Q: What does r²SCAN+rVV10 give for CsTmCdTe3 in Cmcm?
A: The formation energy is -1.27 eV per atom.